Computed values

Compound	Symmetry	Theory	Result
In2S5Te	#1	HSE06	computed minimum direct band gap 2.72 eV; computed band gap with SOC 2.52 eV
AlGd3O6	#36	HSE06	computed minimum direct band gap 5.99 eV; computed band gap with SOC 5.78 eV
HgKSe3Y	#63	HSE06	computed minimum direct band gap 2.21 eV; computed band gap with SOC 2.09 eV
wolframite InTaO4	P2/c	HSE06	computed minimum direct band gap 5.53 eV; computed band gap with SOC 5.33 eV; calculated density 8.25 g/cm³; energy relative to the most stable decomposition products -54 meV atom⁻¹
CoF3H	#14	HSE06	computed minimum direct band gap 5.05 eV
Zn2AsI	I-42d	HSE06	computed minimum direct band gap 2.30 eV; computed band gap with SOC 2.10 eV
BO6Sc3	#62	HSE06+D3	computed minimum direct band gap 6.39 eV; calculated density 3.79 g/cm³; energy relative to the most stable decomposition products 26 meV atom⁻¹
Cl2GeTe	#52	HSE06	computed minimum direct band gap 1.88 eV